Simulation summary

rev-vdW-DF2 gives Sb3AsI12Br8Cl24 (P1) a theoretical density of 3.59 g/cm^3 and an energy relative to competing phases of 36 meV/atom.
DFT (r2SCAN) gives Zr2CO2 (No. 164) a theoretical density of 6.26 g/cm^3 and an E_coh of 7.44 eV per atom.
PBE0 predicts that Zr12Sn2TcSiO32 (No. 42) has a theoretical density of 6.18 g/cm^3 and an energy relative to competing phases of 71 meV/atom.
r2SCAN+rVV10 predicts that CsGe2Nb8Te8 (P422) has a theoretical density of 6.43 g/cm^3, an energy relative to competing phases of -29 meV/atom, an E_coh of 5.05 eV per atom and a density of states at the Fermi level of 0.12 per eV per atom.
As measured, CuAlS2 (chalcopyrite, I-42d) has a density of 3.47 g/cm³. r2SCAN+rVV10 gives CuAlS2 (No. 33) a theoretical density of 3.53 g/cm^3, an energy relative to competing phases of 7 meV/atom and an E_coh of 4.47 eV per atom.
DFT (r2SCAN) predicts that Ti4Co7Si4 (No. 160) has a theoretical density of 6.56 g/cm^3, an energy relative to competing phases of 21 meV/atom, an E_coh of 5.38 eV per atom and a density of states at the Fermi level of 0.22 per eV per atom.
r2SCANh gives Hf15Ti7WMoO48 (Cmm2) a theoretical density of 7.95 g/cm^3.
DFT (r2SCAN) gives BaSrAlTaO6 (No. 194) a theoretical density of 6.94 g/cm^3, an energy relative to competing phases of 42 meV/atom and an E_coh of 6.54 eV per atom.